{"formula": "gaseous C2H3F", "case": "name: fluoroethylene", "xc": "ωB97M-V//ωB97X-D3(BJ)", "energy change of the cation on relaxation from the neutral geometry [eV]": -0.33}
{"formula": "gaseous GaS", "case": "name: gallium monosulfide", "xc": "ωB97M-V//ωB97X-D3(BJ)", "energy change of the cation on relaxation from the neutral geometry [eV]": -0.44, "energy change on structural relaxation of the anion after vertical electron attachment [eV]": -0.03}
{"formula": "gaseous Ir(PF3)3", "case": "name: tris(trifluorophosphine)iridium", "xc": "ωB97M-V//ωB97X-D3(BJ)", "energy change of the cation on relaxation from the neutral geometry [eV]": -0.80, "energy change on structural relaxation of the anion after vertical electron attachment [eV]": -1.01}
{"formula": "gaseous Lu(OH)", "case": "name: hydroxolutetium", "xc": "ωB97M-V//ωB97X-D3(BJ)", "energy change of the cation on relaxation from the neutral geometry [eV]": -0.05}